formula & symmetry & functional & result \\
\hline
La2YGaO & P4/mmm, No. 123 & r2SCAN & lanthanum 5d density of states at the Fermi energy per eV per lanthanum atom 0.84; lanthanum 4f density of states at the Fermi energy per eV per lanthanum atom 0.12; yttrium 4d density of states at the Fermi energy per eV per yttrium atom 0.75; gallium 4s density of states at the Fermi energy per eV per gallium atom 0.010; gallium 4p density of states at the Fermi energy per eV per gallium atom 0.22; oxygen 2p density of states at the Fermi energy per eV per oxygen atom 0.064 \\
V2Se3 & P2_1/m, No. 11 & r2SCAN & vanadium 3d density of states at the Fermi energy per eV per vanadium atom 0.066; selenium 4p density of states at the Fermi energy per eV per selenium atom 0.015 \\
Sc2TiP3 & C2/m, No. 12 & r2SCAN & scandium 3d density of states at the Fermi energy per eV per scandium atom 0.31; titanium 3d density of states at the Fermi energy per eV per titanium atom 1.17; phosphorus 3p density of states at the Fermi energy per eV per phosphorus atom 0.098 \\
Co2TeSe3 & C2/m, No. 12 & r2SCAN+rVV10 & cobalt 3d density of states at the Fermi energy per eV per cobalt atom 0.61; tellurium 5s density of states at the Fermi energy per eV per tellurium atom 0.016; tellurium 5p density of states at the Fermi energy per eV per tellurium atom 0.39; selenium 4p density of states at the Fermi energy per eV per selenium atom 0.39 \\